Simulation summary

## 2H-WSe2 (P63/mmc) with O on 1% of the Se sites (3.2×10²⁰ cm⁻³), bulk layered crystal, periodic array of neutral dopants, at the undoped r2SCAN+rVV10 lattice, no spin-orbit coupling
LAK on r2SCAN+rVV10 geometries results
remark: not checked against measurements
ΔE$_V$ on doping (host-core aligned): 0.021 eV
unfolded spectral weight of the valence band maximum: 98 %
O character of the VBM: 0.7 %
doping-induced conduction band edge shift (aligned at the host cores): 0.017 eV
spectral weight retained by the conduction band edge: 97 %
projection of the CBM state onto O: 0.2 %

## fully OH-capped 4H-SiC(0001) surface, one OH per topmost Si, ordered monolayer of the silanetriol C6H3F5O3Si (O-H* + R-Si(OH)3 → O-Si(OH)2R* + H2O, R = pentafluorophenyl), 4.07 molecules per nm², 2 per cell
BEEF-vdW on rev-vdW-DF2 geometries results
remark: not checked against measurements; on the hexagonally stacked one of this polytype's two terraces; the silanes aren't cross-linked
reaction energy per molecule relative to the uncoated surface and gas-phase molecules (negative = favorable): 0.66 eV

## ScF3(100) at its fivefold site, ligand transfer F* + BBr3 → Br* + BFBr2, which hands Br to a top Sc atom (originally bonded to 5 F), 1.62 nm² cell
rev-vdW-DF2//r2SCAN+rVV10 results
remark: not checked against measurements
ΔE$_{min}$ of the bound states found relative to the separated reactants: -1.83 eV
reaction energy from the most strongly bound state found to the separated products: 1.27 eV

## O_i near the SiO$_2$/Si$_{0.5}$Ge$_{0.5}$(001) interface, Si$_{0.5}$Ge$_{0.5}$ strained to Si, 2.4 Å into the amorphous SiO2 from interface 1, bonded to 2 Si at charge 0, bonded to 2 Si at charge -2, Fermi level at the VBM of Si0.5Ge0.5, against O2 molecules
r²SCAN results
remark: one site in one model; the defect moves or rebonds away from this site; its depth differs with its charge; not checked against measurements
defect formation energy E$_f$ for q = -1: 0.73 eV

## elementary step CH$_3$CH$_2$OH* ⟶ CH$_3$CH$_2$O* + H* on an Ir(111) surface precovered with hexafluoroacetylacetonate at 1.9 nm⁻², 1.61 nm² cell, hfac: hexafluoroacetylacetonate
harmonic transition-state theory on rev-vdW-DF2 results
remark: this method missed its lab check on clean surfaces' barriers
log10 of the forward rate coefficient in s⁻¹ at 200 °C: 4.1
log10 of the forward rate coefficient in s⁻¹ at 300 °C: 5.7
log10 of the forward rate coefficient in s⁻¹ at 400 °C: 6.8
log10 of the backward rate constant in site⁻¹ s⁻¹ at 300 °C and unit coverages: 9.4

## free-standing rutile (P42/mnm) TiO$_2$(110) slab with 6 cation layers, 2×1 cell, bare, doped with 2 La for Ti and 1 O vacancy per 38 Å² cell, dopants in the outermost cation layer
LDA on r2SCAN+rVV10 geometries results
remark: not checked against measurements
solution energy (taking up hexagonal La2O3 and giving off rutile TiO2): 0.189 eV per La
dopant-induced shift in the vacuum-level step ΔE$_{vac}$ (dopant side minus far side): -0.25 eV

## OH-terminated α-cristobalite SiO$_2$(101) with 4.9 OH nm⁻² as single silanols, reaction O-SiH(OH)2* + H2O → O-Si(OH)3* + H2 (co-reactant's ligand exchange; following O-H* + SiH(NMe2)3 → O-SiH(NMe2)2* + HNMe2 and then O-SiH(NMe2)2* + H2O → O-SiH(NMe2)(OH)* + HNMe2 and then O-SiH(NMe2)(OH)* + H2O → O-SiH(OH)2* + HNMe2; the grafted Si is bonded to one O of the surface), 1.63 nm² cell
HSE06-D3(BJ)//r2SCAN+rVV10 results
slab ε$_{LUMO}$ referenced to the vacuum level (after the step, any evolved gas removed): -1.30 eV

## splitting of surface-bound NiCl$_2$ into surface-bound NiCl and Cl on the Al/Ni-terminated (110) face of NiAl already carrying 7.5 CH$_3$ adsorbates per square nanometer, 0.94 nm² cell
rev-vdW-DF2 results
remark: this method missed its lab check on clean surfaces' barriers; the layer rearranges into a higher form than its reference, and a lower one may exist; the layer has a lower arrangement that the search missed; the saddle has no imaginary mode on a rigid slab; the barrier may be too low, as DFT didn't follow the whole path
activation barrier relative to the adsorbed reactant: 0.56 eV

## wurtzite GaN with Ca on 25% of the cation sites and Nb on 12.5% of the cation sites, stress-free, one quasi-random Ga30Ca12Nb6N48 cell, uniform polarization reversal through the layered hexagonal structure
HSE06 on r2SCAN+rVV10 geometries results
calculated E$_g$ (at the transition state): 2.03 eV

## aluminum nitride (AlN), tantalum substitutional on aluminum, charge -1, spin 3/2, about Cs symmetry, nucleus: Al with 4 N at 1.85 to 1.91 Å, 3.34 Å from the atom with the most spin
PBEsol on HSE06 geometries results
remark: sensitive to the k-mesh
quadrupole coupling constant C$_Q$(²⁷Al): -3.44 MHz
N↑ − N↓ in the atom's Voronoi cell: 0.022 electrons

## amorphous InZnO_x (In/Zn = 1/5), H atom (neighbours Zn at 1.71 Å (which has 3 O), Zn at 1.73 Å (4 O); nearest O at 2.61 and 2.62 Å) at an O vacancy with one H 2.1 Å away (charge 0; as H on metal; the missing O was bonded to 4 Zn; the metals nearest to the vacant site are Zn at 1.9 Å, Zn at 2.0 Å, Zn at 2.1 Å, Zn at 2.4 Å and Zn at 2.7 Å)
r²SCAN results
remark: a learned potential made the glass; it may ionize in a larger cell; this form is never the stable one in HSE06
site-projected s spin magnetisation (PAW sphere): 0.013 electrons

## Mg+Hf co-substituted rocksalt AlN (cation-site fractions: 25% Mg, 25% Hf), stress-free, one quasi-random Al24Mg12Hf12N48 cell
PBEsol results
remark: the same calculation in r2SCAN+rVV10 missed its lab check
total energy relative to the wurtzite structure: -152.6 meV per formula unit

## a-In–Ga–Zn–O with cation ratio In:Ga:Zn = 5:1:3, O atom (bonded to 2 In, 1 Ga and 1 Zn at 1.89 to 2.22 Å), defect-free, quenched sample 6
LAK on r2SCAN geometries results
remark: such values missed their lab check; a learned potential made the glass
C_Q(¹⁷O): 3.45 MHz

## Zr$_3$Al in No. 221, interstitial nitrogen atom next to a zirconium vacancy
r²SCAN results
ΔV$_{rel}$, 216-site supercell: -1.8 Å^3
separation between the defect atom and its nearest Zr neighbour: 2.17 Å
N–vacancy-centre distance: 2.14 Å

## gas-phase dissociation NiF(iPr-amd)⁻ → NiF⁻ + iPr-amd, iPr-amd: N,N'-diisopropylacetamidinato
ωB97M-V//ωB97X-D3(BJ) results
remark: not checked against measurements; a ground state's spin is unsure; an electronic state is unsure
D(0 K): 3.55 eV

## HBr/a-InGaZnO$_4$ (coverage 7.7 nm⁻², clean starting surface), 1.16 nm² cell
r2SCAN+rVV10 results
remark: a rebuilt layer, which a real surface needn't reach; one patch of a glass that a learned potential made
average Bader charge, before surface modification, on surface In atoms that receive 1 added Br: 1.92 e
mean net atomic charge (Bader) after modification, surface In with 1 added Br neighbours: 1.81 e
mean interatomic distance, prior to modification, along the In–O back bonds that stay intact, for surface In binding 1 added Br: 2.097 Å
mean In–O back-bond length after modification, intact back bonds of surface In bonded to 1 added Br: 2.078 Å